| formula | case | method | remark | log10 of the rate coefficient in s⁻¹ for crossing the barrier out of the adsorbed state at 300 °C | log10 of the rate coefficient in s⁻¹ for crossing the barrier out of the adsorbed state at 400 °C |
|---|---|---|---|---|---|
| α-cristobalite SiO2(101) with 4.9 single silanols per nm² | reaction O-WF5* + N2H4 → O-WF4(NHNH2)* + HF (co-reactant's ligand exchange; following O-H* + WF6 → O-WF5* + HF; the grafted W is bonded to one O of the surface), 1.63 nm² cell | transition-state theory on ωB97M-V//r2SCAN+rVV10 | r2SCAN+rVV10 missed its lab check on barriers; a higher saddle may lie on the way; a lower path may exist | 0.0 | 1.6 |